{"formula": "YZrBi", "sg": "P4/nmm", "xc": "r²SCAN+rVV10", "product of resistivity and electron mean free path along the least favourable axis [×10⁻¹⁶ Ω m²]": 51.6, "current spin polarisation P [%]": 17}
{"formula": "Pu2CuSi2", "sg": "C2/m", "xc": "r²SCAN", "product of resistivity and electron mean free path along the least favourable axis [×10⁻¹⁶ Ω m²]": 65.6, "current spin polarisation P [%]": 3}
{"formula": "ordered Zr₀.₇₅Ti₀.₂₅Mn₂", "sg": "P3m1", "xc": "r²SCAN", "product of resistivity and electron mean free path along the least favourable axis [×10⁻¹⁶ Ω m²]": 41.1}
{"formula": "Y₂PtN₂", "sg": "I4/mmm", "xc": "r²SCAN", "product of resistivity and electron mean free path along the least favourable axis [×10⁻¹⁶ Ω m²]": 215}
{"formula": "YbCuGa3", "sg": "C2/m", "xc": "r²SCAN", "product of resistivity and electron mean free path along the least favourable axis [×10⁻¹⁶ Ω m²]": 13.5}
{"formula": "BaRhSiN", "sg": "P4/nmm", "xc": "r²SCAN", "product of resistivity and electron mean free path along the least favourable axis [×10⁻¹⁶ Ω m²]": 305}
{"formula": "SrIr2In9", "sg": "P6/mmm", "xc": "r²SCAN", "product of resistivity and electron mean free path along the least favourable axis [×10⁻¹⁶ Ω m²]": 48.0}
{"formula": "TiW", "sg": "Cmmm", "xc": "r²SCAN", "product of resistivity and electron mean free path along the least favourable axis [×10⁻¹⁶ Ω m²]": 12.4}
{"formula": "NiAuO₂", "sg": "R3̄m", "xc": "r²SCAN+U", "product of resistivity and electron mean free path along the least favourable axis [×10⁻¹⁶ Ω m²]": 15.9, "current spin polarisation P [%]": 65}
{"formula": "MgRh₃Sn₂", "sg": "Cmmm", "xc": "r²SCAN", "product of resistivity and electron mean free path along the least favourable axis [×10⁻¹⁶ Ω m²]": 29.4}
{"formula": "Ni₃PdZn₄", "sg": "R3̄m", "xc": "r²SCAN", "product of resistivity and electron mean free path along the least favourable axis [×10⁻¹⁶ Ω m²]": 9.17, "current spin polarisation P [%]": 26}
{"formula": "IrPt₄Zn₅", "sg": "P4/mmm", "xc": "r²SCAN", "product of resistivity and electron mean free path along the least favourable axis [×10⁻¹⁶ Ω m²]": 11.2}
{"formula": "SnTaTe₂", "sg": "P6₃/mmc", "xc": "r²SCAN+rVV10", "product of resistivity and electron mean free path along the least favourable axis [×10⁻¹⁶ Ω m²]": 49.7}
{"formula": "CaLaMg₁₄", "sg": "P6̄m2", "xc": "r²SCAN", "product of resistivity and electron mean free path along the least favourable axis [×10⁻¹⁶ Ω m²]": 41.8}
{"formula": "VNi₃Pt", "sg": "Cm", "xc": "r²SCAN", "product of resistivity and electron mean free path along the least favourable axis [×10⁻¹⁶ Ω m²]": 15.4, "current spin polarisation P [%]": 22}
{"formula": "CaSn3", "sg": "P4mm", "xc": "r²SCAN", "product of resistivity and electron mean free path along the least favourable axis [×10⁻¹⁶ Ω m²]": 37.4}
{"formula": "Ni₉CuSn₂", "sg": "P4/mmm", "xc": "r²SCAN", "product of resistivity and electron mean free path along the least favourable axis [×10⁻¹⁶ Ω m²]": 15.8, "current spin polarisation P [%]": 27}
{"formula": "Ca₃Pu₂TaN₆", "sg": "C2/m", "xc": "r²SCAN", "product of resistivity and electron mean free path along the least favourable axis [×10⁻¹⁶ Ω m²]": 111, "current spin polarisation P [%]": 90}
{"formula": "Nb₆Cr₅Mn", "sg": "Immm", "xc": "r²SCAN", "product of resistivity and electron mean free path along the least favourable axis [×10⁻¹⁶ Ω m²]": 8.80, "current spin polarisation P [%]": -20}
{"formula": "Fe₄NiPt₅", "sg": "P4/mmm", "xc": "r²SCAN", "product of resistivity and electron mean free path along the least favourable axis [×10⁻¹⁶ Ω m²]": 16.5, "current spin polarisation P [%]": 47}
{"formula": "Ag₃BSe₄", "sg": "Pmn2₁", "xc": "r²SCAN", "product of resistivity and electron mean free path along the least favourable axis [×10⁻¹⁶ Ω m²]": 33.1}
{"formula": "TaNb₄Zn", "sg": "P4/mmm", "xc": "r²SCAN", "product of resistivity and electron mean free path along the least favourable axis [×10⁻¹⁶ Ω m²]": 15.4}
{"formula": "MnRh₂Ga₃", "sg": "P4/mmm", "xc": "r²SCAN", "product of resistivity and electron mean free path along the least favourable axis [×10⁻¹⁶ Ω m²]": 22.9}
{"formula": "tetragonal trinickel phosphide", "xc": "r²SCAN", "product of resistivity and electron mean free path along the least favourable axis [×10⁻¹⁶ Ω m²]": 26.9}